DFT results

- orthorhombic molybdenum diphosphide (Cmc21, No. 36): DFT-r2SCAN softest optical mode frequency at q = 0 (negative if unstable) 216.7 cm-1
- SrCa3S4 (P4/mmm), -0.75% uniaxial strain along [110]: DFT-r2SCAN (remark: without LO-TO splitting) highest phonon wavenumber at q = 0 (without LO–TO splitting) 290 cm-1
- triclinic ordered TiSnTe1.5S0.5Se2 (P1, No. 1): DFT-r2SCAN ΔH_f -0.6 eV/atom
- orthorhombic Pd5PtAg2 (Immm, No. 71): EAM (force field) B_0 177 GPa
- PtPd2 (I4/mmm): DFT-PBEsol cell volume per atom 15 Å^3/atom
- Zn2STe (P3m1), +1% uniaxial strain along [11-20]: DFT-PBEsol softest optical mode frequency at q = 0 (negative if unstable) 34.26 cm-1
- Hf2TiRh (P4/mmm), on the lattice of Hf2ZrRh: rSCAN density of states N(E) averaged over approximately E_F ± 0.2 eV 1.159 states/eV per atom
- cubic ScZrRuPt (F-43m, No. 216): DFT-HSE06 (remark: without LO-TO splitting) highest phonon wavenumber at q = 0 (without LO–TO splitting) 249 cm-1
- trigonal TiSi4C5 (P3m1, No. 156): DFT-PBEsol calculated smallest direct gap 1.188 eV
- SrMg2AsP (P3m1), 1 + 1 superlattice: DFT-PBEsol electron effective mass m* 0.37 m₀
- tetragonal indium monoxide (I4/mmm, No. 139), at 2 GPa: PBEsol on HSE06 bands with spin–orbit coupling isotropically averaged electron mobility μ_e at 300 K 728.5 cm² V⁻¹ s⁻¹, 300 K electron mobility parallel to the basal plane 507.6 cm² V⁻¹ s⁻¹, electron mobility along the c axis at 300 K 1170 cm² V⁻¹ s⁻¹, μ_p at 300 K (isotropic average) 83.59 cm² V⁻¹ s⁻¹, basal-plane μ_p at 300 K 8.590 cm² V⁻¹ s⁻¹, hole mobility μ_h along [001] at 300 K 233.6 cm² V⁻¹ s⁻¹
- tetragonal ScZrO (P4/nmm, No. 129): DFT-HSE06 ΔH_f -2.0 eV/atom
- hexagonal V4AlC2P (P-6m2, No. 187): PET-OMAD-S (machine-learned potential) softest optical mode frequency at q = 0 (negative if unstable) 134.3 cm-1
- tetragonal Ba2GaO3Cl (P4/nmm, No. 129), at the lattice parameters of Ba2ScO3Cl: GW (G₀W₀@PBEsol) calculated energy gap 2.9 eV
- InGaN2 (Cm): DFT (LDA) (remark: doubtful: it includes the strain energy of another functional's geometry) mixing energy relative to InN and GaN in the P63mc structure 54.95 meV/atom
- tetragonal BaCdTe2 (I-4m2, No. 119): DFT-r2SCAN harmonic mean of the directional hole effective masses 0.299 m₀, Hill-averaged shear modulus G_H 15.41 GPa, Young's modulus (Voigt–Reuss–Hill average) 40.52 GPa, elastic stiffness constant C11 71.15 GPa, elastic stiffness constant C12 11.51 GPa